MnFe2NiGe2 (P-3m1, trigonal); r2SCAN; largest local moment: 3.23 Bohr magnetons; magnetic polarization J: 1.10 T; magnitude of the spin polarisation P at the Fermi energy: 6 %; energy advantage of parallel spin alignment over the best alternative arrangement: 19 meV per magnetic atom
Zr3OsB4 (Pmmm, orthorhombic); r2SCAN; shear modulus of elasticity: 183.7 GPa; modulus of elasticity: 438 GPa